First-principles data

compound	symmetry	system	functional	result
BaCaTi2O6	P4mm	on the lattice of BaSrTi2O6	PBEsol+U	computed band gap 2.18 eV
InN2Sc	C2/m, #12	-1.5% (001) biaxial strain	PBEsol	mean electron effective mass 0.42 m_e
C2PdSc	P4/nmm, #129	-	PBE	volume 12.2 Å³/atom
tin disulfide (SnS2)	-	ultrathin sheet	PBE	mean in-plane Young's modulus of the sheet 65.18 N/m